Computed values

At the r²SCAN level, Au2MnAl (Fm-3m) shows a net spin moment of 1.0 μB per atom. In the lab, Au2MnAl (Fm-3m) shows a saturation moment per atom of 1.05 μB (L2_1).

According to r²SCAN, Ba$_{4}$Bi$_{2}$O$_{9}$ (No. 194) has a net spin moment of 0.0 μB per atom.

At the r²SCAN+rVV10 level, BaCd$_{2}$Cl$_{6}$ (No. 162) shows a net spin moment of 0.0 μB per atom.

At the r²SCAN level, Sr$_{2}$Ru$_{2}$O$_{7}$ (No. 227) shows a net spin moment of 0.0 μB per atom.

According to r²SCAN, Fe$_{3}$Pt$_{4}$Ag (No. 123) has a net spin moment of 1.4 μB per atom.

At the r²SCAN level, Cs$_{2}$CrF$_{6}$ (No. 139) (remark: the magnetic order is undecided) shows a net spin moment of 0.2 μB per atom.

At the r²SCAN level, Ba$_{5}$Ru$_{2}$O$_{9}$(O$_{2}$) (No. 15) shows a net spin moment of 0.0 μB per atom.

At the r²SCAN level, LiAg2Cl3 (P-3m1) shows a net spin moment of 0.0 μB per atom.

At the HSE06+D3 level, Cd$_{5}$TeS$_{4}$ (No. 119) shows a net spin moment of 0.0 μB per atom.

At the r²SCAN level, LiTb$_{3}$Al$_{2}$ (No. 164) (remark: 4f moments left out) shows a net spin moment of 0.0 μB per atom.

At the r²SCAN level, sudburyite (palladium antimonide) shows a net spin moment of 0.0 μB per atom.

According to r²SCAN, Ba3Ir4Ga4 (I-43m) has a net spin moment of 0.0 μB per atom.

At the r²SCAN level, Hf$_{2}$Co$_{7}$ (No. 69) shows a net spin moment of 1.1 μB per atom.

According to r²SCAN+U+rVV10, strontium copper tellurate (No. 87) has a net spin moment of 0.0 μB per atom.

At the r²SCAN level, CaNi4B (P6/mmm) shows a net spin moment of 0.0 μB per atom.

According to r²SCAN, V$_{2}$Rh$_{5}$Si (No. 55) has a net spin moment of 0.0 μB per atom.

According to r²SCAN, Co3GaGe2 (P6/mmm) has a net spin moment of 0.0 μB per atom.

According to r²SCAN, BaAl2H8 (R-3m) has a net spin moment of 0.0 μB per atom.

At the r²SCAN level, NaLi2Bi (Fm-3m) shows a net spin moment of 0.0 μB per atom.

According to HSE, Mg4VO5 (I4/m) has a net spin moment of 0.0 μB per atom.

At the r²SCAN level, B1 calcium telluride shows a net spin moment of 0.0 μB per atom.

According to r²SCAN+rVV10, Rb$_{5}$TlSe$_{4}$ (No. 59) has a net spin moment of 0.0 μB per atom.

At the r²SCAN+rVV10 level, NiNb$_{4}$S$_{8}$ (No. 194) shows a net spin moment of 0.1 μB per atom.

At the r²SCAN level, B2 cesium iodide shows a net spin moment of 0.0 μB per atom.